We ran r2SCAN meta-GGA on Bi2GeTe4 [I-4m2] and found that its density ρ is 7.070 g/cc, its mean nearest-neighbour distance is 3.044 Å, its unit cell dimension a is 6.202 Å, its cell length c is 12.22 Å and its average nearest-neighbor distance at the 6-coordinate Bi site is 3.116 Å. Experiment gives Bi2GeTe4 (hexagonal, R-3m) a density of 7.54 g/cm³.
When MnGeI4 [C2/m] is calculated with r2SCAN+rVV10, the density ρ is 5.078 g/cc, the mean nearest-neighbour distance is 2.922 Å, the unit cell dimension a is 13.95 Å, the b-axis length is 4.164 Å, the cell length c is 7.265 Å and the conventional-cell β is 100.0 °.
We ran HSE06+D3 on Y2CBrCl [Cm] (R3m order) and found that its density ρ is 4.412 g/cc and its mean nearest-neighbour distance is 2.640 Å.
We ran r2SCAN meta-GGA on MgCo2O3 [C2/m] and found that its density ρ is 5.653 g/cc, its mean nearest-neighbour distance is 2.069 Å, its unit cell dimension a is 5.195 Å, its b-axis length is 8.814 Å, its cell length c is 5.159 Å and its conventional-cell β is 108.9 °.
We ran r2SCAN meta-GGA on RhNi3Cu3Al [R3m] and found that its density ρ is 8.867 g/cc, its mean nearest-neighbour distance is 2.415 Å, its unit cell dimension a is 4.037 Å, its cell length c is 19.77 Å and its average nearest-neighbor distance at the 14-coordinate Rh site is 2.641 Å.
We ran r2SCAN+D3(BJ) on ZrSn2Te6 [P-31c] and found that its density ρ is 6.314 g/cc, its mean nearest-neighbour distance is 2.924 Å, its unit cell dimension a is 7.262 Å, its cell length c is 12.60 Å and its average nearest-neighbor distance at the 3-coordinate Te site is 2.956 Å.
We ran DFT (PBEsol) on Ca2Cr2N3 [C2/m] and found that its density ρ is 4.344 g/cc, its mean nearest-neighbour distance is 2.010 Å, its unit cell dimension a is 10.17 Å, its b-axis length is 3.186 Å, its cell length c is 5.524 Å and its conventional-cell β is 104.9 °.
We ran DFT (PBEsol) on Tl2SiSTe2 [I4mm] and found that its density ρ is 6.662 g/cc, its mean nearest-neighbour distance is 2.689 Å, its unit cell dimension a is 4.076 Å, its cell length c is 21.73 Å and its mean first-shell distance at the Tl site is 3.105 Å.
When Co2Ag2CuNi [C2/m] is calculated with DFT (PBEsol), the density ρ is 9.919 g/cc, the mean nearest-neighbour distance is 2.473 Å, the unit cell dimension a is 8.836 Å, the b-axis length is 5.273 Å, the cell length c is 7.522 Å and the conventional-cell β is 119.4 °.
When WMn2Ge [P4/mmm] is calculated with DFT (PBEsol), the density ρ is 12.25 g/cc, the mean nearest-neighbour distance is 2.519 Å, the unit cell dimension a is 2.964 Å, the cell length c is 5.652 Å and the average nearest-neighbor distance at the 14-coordinate Ge site is 2.685 Å.
We ran DFT (PBEsol) on Sr2RuFeSe6 [C2/m] (remark: not the ground state) and found that its density ρ is 6.075 g/cc, its mean nearest-neighbour distance is 2.599 Å, its unit cell dimension a is 12.20 Å, its b-axis length is 5.917 Å, its cell length c is 7.780 Å and its conventional-cell β is 128.3 °.
When K2Pb2AsP [R3m] is calculated with HSE06 hybrid DFT, the density ρ is 5.059 g/cc, the mean nearest-neighbour distance is 2.923 Å, the unit cell dimension a is 4.198 Å, the cell length c is 38.61 Å and the average nearest-neighbor distance at the 3-coordinate K site is 3.228 Å.
We ran DFT (PBEsol) on MnCu3Te2Se2 [Cmm2] and found that its density ρ is 6.165 g/cc, its mean nearest-neighbour distance is 2.395 Å, its unit cell dimension a is 7.823 Å, its b-axis length is 8.107 Å, its cell length c is 5.594 Å and its average nearest-neighbor distance at the 6-coordinate Cu site is 2.566 Å.
We ran r2SCAN meta-GGA on MoPt3Si2 [P4/mmm] and found that its density ρ is 14.12 g/cc, its mean nearest-neighbour distance is 2.639 Å, its unit cell dimension a is 2.837 Å, its cell length c is 10.77 Å and its mean first-shell distance at the Pt site is 2.768 Å.
When MgSn2Se3 [C2/c] is calculated with HSE06 hybrid DFT, the density ρ is 5.460 g/cc, the mean nearest-neighbour distance is 2.836 Å, the unit cell dimension a is 7.233 Å, the b-axis length is 12.44 Å, the cell length c is 7.132 Å and the conventional-cell β is 109.1 °.
We ran HSE06 hybrid DFT on NaLiMoO4 [I-4] and found that its density ρ is 2.771 g/cc, its mean nearest-neighbour distance is 1.878 Å, its unit cell dimension a is 5.240 Å, its cell length c is 8.288 Å and its average nearest-neighbor distance at the 4-coordinate Mo site is 1.758 Å.